formula & symmetry & theory & result \\
\hline
Mg3PdSn & Pmma & DFT-r2SCAN & width of the hyperbolic frequency range 0.00 eV; ⟨ε2^inter⟩ (800–2500 nm) 37 \\
Y3AlGe3 & No. 63 & DFT-r2SCAN & occupation n_4p per Ge atom 3.0; centroid of the occupied Ge 4p PDOS (EF = 0) -2.82 eV \\